Simulation summary

sodium lithium ruthenium oxide (Na4LiRuO4) (C2) | r2SCAN meta-GGA | largest local spin magnetic moment μ_spin 2.222 μ_B | mixing energy relative to Li5RuO4 and Na5RuO4 in the C2/m structure 33.08 meV atom⁻¹
RbInW2O8 (P-3m1), P substituting for O (1-fold site), 12.5% P | PBEsol0 | calculated largest E_g near the Fermi energy 2.620 eV | calculated occupied-unoccupied gap 0.000 eV | total spin magnetic moment of the cell 1 μ_B | largest local spin magnetic moment μ_spin 0.453 μ_B
molybdenum nickel silicide (MoNi2Si3) (Pmc21) | BLYP | cell volume per atom 13.8 Å³/atom
L10 TaIr, (110)-oriented surface, 10.1 Å thick layer | optB86b-vdW | average DOS within approximately ±0.2 eV of the Fermi level 1.044 states/eV per atom
Pt6Pd2Cu (P-6m2), Ir substituting for Pt (next to 3 Pd and 9 Pt), 16.7% Ir | r2SCAN meta-GGA | average DOS within approximately ±0.4 eV of the Fermi level 1.209 states/eV per atom
211 MAX phase Ta2AlC, substitutional iridium on the tantalum site, substitution level 1/16 | DFT-LDA (remark: doubtful: it includes the strain energy of another functional's geometry) | substitution energy 2.07 eV
lanthanum iridium cobalt arsenide (La2Ir4CoAs3) (P-4m2), neutral missing iridium atom (site 1 of 3), periodic cell with 30 atoms | GGA-PBEsol | average DOS within approximately ±0.4 eV of the Fermi level 0.633 states/eV per atom | spin polarization near the Fermi level -21.75 % | total spin magnetic moment of the cell 5.664 μ_B | largest local spin magnetic moment μ_spin 1.649 μ_B
LiScNiSi (F-43m) | r2SCAN meta-GGA | unit cell dimension a 5.938 Å
body-centered cubic Ta, (001)-oriented surface, 8.2 Å thick layer | r²SCAN+SOC | E_surf 2.70 J m-2; vs expt.: Ta (Im-3m): mean surface energy = 2.5 J/m² (at the melting point)
Bi2Ge2O7 (C2/m) | EV93 | effective mass of electrons 0.58 m_e
cesium uranium oxide (Cs2U2O7) (C2/m), neutral native oxygen interstitial, vs. pure elements, 33 atoms/cell | MACE-MPA-0 (machine-learned potential) | defect formation energy 0.63 eV
Hf4MoC3N2 (R-3m) | GGA-PBEsol | average DOS within approximately ±0.4 eV of the Fermi level 0.258 states/eV per atom